Simulation summary

Q: What does PET-OMat-S+D3(BJ) (machine-learned potential) give for 3R-molybdenum(IV) sulfide (under an applied pressure of 0.5 GPa)?
A: The lowest ω_opt(Γ) (< 0 if imaginary) is 285.2 cm-1.

Task: estimate the PET-MAD-S 1.6 (machine-learned potential) result for a two-dimensional crystal of SnZrSe4 (biaxial in-plane strain ε = +1.5%).
Answer: energy relative to the unstrained structure 4.450 meV per atom and avg. in-plane σ_2D (tension > 0) 1.087 N/m